Calculated properties

Formula & System & Method & Remark & Monolayer formation energy per molecule from the uncoated substrate and the vapor (negative values favorable) [eV] \\
\hline
bare CoSi2(111), ending in a Si-Co-Si trilayer & ordered monolayer of the amine C12H27N (R-NH2 → RNH2*, R = dodecyl), molecules packed at 4.1 per nm², 2 to a cell & r2SCAN+rVV10 on rev-vdW-DF2 geometries & not checked against measurements; not every molecule is bonded to the surface & -1.78 \\